the gas-phase ligand exchange Ti(CH3)Cl3 + BH3 → TiH(CH3)Cl2 + BH2Cl; ωB97X-D3(BJ); reaction entropy at 298 K and 1 bar 31.6 J/(mol K); zero-point contribution to the reaction enthalpy -2.7 kJ/mol
gas-phase reaction MoOF4 + Si(OCH3)(OSiH3)3 → MoO(CH3O)F3 + SiF(OSiH3)3, second reactant: a molecular model of a methoxy group; surface modeled: silica; ωB97X-D3(BJ); reaction entropy at 298 K and 1 bar 5.8 J/(mol K); zero-point contribution to the reaction enthalpy 0.2 kJ/mol
gas-phase oxidative addition Ru(Me-amd)2(CO) + H2 → RuH2(Me-amd)2(CO), Me-amd: N,N'-dimethylacetamidinate; ωB97X-D3(BJ) (remark: a species has a lower, rearranged form); reaction entropy at 298 K and 1 bar -123.1 J/(mol K); zero-point contribution to the reaction enthalpy 17.3 kJ/mol
InF3 + SiH3 → InF2 + SiH3F (abstraction, gas phase); ωB97X-D3(BJ); reaction entropy at 298 K and 1 bar 3.6 J/(mol K); zero-point contribution to the reaction enthalpy 10.1 kJ/mol
gas-phase reaction of TiBr4 with (CH3)3CNH2 to form Ti((CH3)3CNH)Br3 by proton transfer and HBr elimination; ωB97X-D3(BJ); reaction entropy at 298 K and 1 bar -3.2 J/(mol K); zero-point contribution to the reaction enthalpy -14.8 kJ/mol
addition WO2Cl2(g) + HCl(g) → WO(OH)Cl3(g); ωB97X-D3(BJ); reaction entropy at 298 K and 1 bar -136.4 J/(mol K); zero-point contribution to the reaction enthalpy 12.1 kJ/mol
reaction of Ga(CH3)3 with SiH4 to form Ga(SiH3)(CH3)2 and CH4 in the gas phase; ωB97X-D3(BJ); reaction entropy at 298 K and 1 bar 12.9 J/(mol K); zero-point contribution to the reaction enthalpy 6.3 kJ/mol
gas-phase protolysis Si(CH3)3(N(CH3)2) + CH3OH → Si(CH3)3(OCH3) + HN(CH3)2; ωB97X-D3(BJ); reaction entropy at 298 K and 1 bar 6.4 J/(mol K); zero-point contribution to the reaction enthalpy 2.8 kJ/mol
protolytic elimination of HF from WF6 + HI to form WF5I in the gas phase; ωB97X-D3(BJ); reaction entropy at 298 K and 1 bar 12.3 J/(mol K); zero-point contribution to the reaction enthalpy 5.1 kJ/mol
gas-phase ligand exchange SiH3N(CH3)2 + Al(CH3)3 → SiH3CH3 + Al(N(CH3)2)(CH3)2; ωB97X-D3(BJ); reaction entropy at 298 K and 1 bar -25.0 J/(mol K); zero-point contribution to the reaction enthalpy 3.9 kJ/mol
gas-phase metathesis of HfI4 with SiH3N(CH3)2 to form Hf(N(CH3)2)I3 and SiH3I; ωB97X-D3(BJ); reaction entropy at 298 K and 1 bar 9.1 J/(mol K); zero-point contribution to the reaction enthalpy -1.8 kJ/mol
the gas-phase reaction Hf(N(CH3)2)3Cp + SiH3NHSiH3 → Hf(N(SiH3)2)(N(CH3)2)3 + CpH, second reactant: a molecular model of an imide bridge; surface modeled: silicon nitride; ωB97X-D3(BJ); reaction entropy at 298 K and 1 bar 3.0 J/(mol K); zero-point contribution to the reaction enthalpy -2.3 kJ/mol
gas-phase abstraction Ru(CH2CHCHCH2)(PhEt) + CH3 → Ru(cyclo[C(CHCH3)CHCHCHCHCH])(CH2CHCHCH2) + CH4, PhEt: ethylbenzene; ωB97X-D3(BJ); reaction entropy at 298 K and 1 bar -3.0 J/(mol K); zero-point contribution to the reaction enthalpy 2.7 kJ/mol
reaction of ScCl3 with SiHCl3 to form Sc(SiCl3)Cl2 and HCl in the gas phase; ωB97X-D3(BJ); reaction entropy at 298 K and 1 bar -6.5 J/(mol K); zero-point contribution to the reaction enthalpy -7.3 kJ/mol
protolytic elimination of HF from ZrF4 + HCOOH to form Zr(HCOO)F3 in the gas phase; ωB97X-D3(BJ); reaction entropy at 298 K and 1 bar -9.3 J/(mol K); zero-point contribution to the reaction enthalpy -7.0 kJ/mol
gas-phase reaction H2O + cyclo[OSiH2OSiH2] → HOSiH2OSiH2OH, second reactant: a molecular model of a siloxane ring of two Si; surface modeled: silica; ωB97X-D3(BJ); reaction entropy at 298 K and 1 bar -106.0 J/(mol K); zero-point contribution to the reaction enthalpy 8.0 kJ/mol
gas-phase reaction Hf(MeCp)2(CH3)2 + Si(OH)2(OSiH3)2 → Hf(OSi(OH)(OSiH3)2)(MeCp)(CH3)2 + MeCpH, second reactant: a molecular model of a geminal silanol; surface modeled: silica; MeCpH: 1-methylcyclopentadiene; ωB97X-D3(BJ); reaction entropy at 298 K and 1 bar 26.6 J/(mol K); zero-point contribution to the reaction enthalpy -8.2 kJ/mol
the gas-phase abstraction RuOF4 + SiCl3 → RuOF3 + SiCl3F; ωB97X-D3(BJ); reaction entropy at 298 K and 1 bar 24.5 J/(mol K); zero-point contribution to the reaction enthalpy -1.8 kJ/mol
gas-phase silylation Si(CH3)3(N(CH3)2) + SiH4 → CH3Si(CH3)2SiH3 + HN(CH3)2; ωB97X-D3(BJ); reaction entropy at 298 K and 1 bar 26.4 J/(mol K); zero-point contribution to the reaction enthalpy 9.4 kJ/mol
MoOCl3 + CH3 → MoOCl2 + CH3Cl (abstraction, gas phase); ωB97X-D3(BJ); reaction entropy at 298 K and 1 bar 0.7 J/(mol K); zero-point contribution to the reaction enthalpy 17.6 kJ/mol
gas-phase reaction Si(CH3)3(OCH3) + cyclo[NHSiH2NHSiH2] → Si(CH3)3(cyclo[NSiH2NHSiH2]) + CH3OH, second reactant: a molecular model of a silazane ring of two Si; surface modeled: silicon nitride; ωB97X-D3(BJ) (remark: a structure keeps a stray imaginary mode); reaction entropy at 298 K and 1 bar 7.0 J/(mol K); zero-point contribution to the reaction enthalpy 0.1 kJ/mol
gas-phase reaction MoOF4 + C6H5OH → MoO(OC6H5)F3 + HF, second reactant: a molecular model of a phenolic hydroxyl; surface modeled: an oxidised carbon mask, or a resist; ωB97X-D3(BJ); reaction entropy at 298 K and 1 bar -14.3 J/(mol K); zero-point contribution to the reaction enthalpy -7.8 kJ/mol
vapor-phase ligand metathesis of MoF6 with AlH(CH3)2 giving MoHF5 and Al(CH3)2F; ωB97X-D3(BJ); reaction entropy at 298 K and 1 bar 25.7 J/(mol K); zero-point contribution to the reaction enthalpy 7.0 kJ/mol
gas-phase reaction of Ni(dmap)2 with atomic hydrogen to give Ni(CH3N(CH2)CH2CH(CH3)O)(dmap) and H2, dmap: 1-dimethylamino-2-propoxide; ωB97X-D3(BJ) (ωB97X-V for some structures) (remark: spin-contaminated); reaction entropy at 298 K and 1 bar 43.5 J/(mol K); zero-point contribution to the reaction enthalpy -13.5 kJ/mol